formula; system; method; remark; calculated centre of gravity of the impurity band in the band gap above the top of the valence band [eV]; calculated lower edge of the in-gap impurity band relative to the VBM [eV]; calculated E_top − E_VBM for the impurity band in the gap [eV]; in-gap impurity band filling [%]; Mg character of the in-gap impurity band [%]; weight of the in-gap impurity band on the neighbors of Mg [%]
heavily magnesium-doped 3C-SiC (F-43m, doping concentration 3.0×10²¹ cm⁻³, 6.25% C-site substitution); without spin-orbit coupling, r2SCAN cell size and shape kept as before doping, periodically spaced neutral dopants, local point group 3m; LAK on r2SCAN geometries; "not checked against measurements; another form is close in energy, and other methods may prefer it"; 1.60; 1.32; 1.93; 100; 4; 41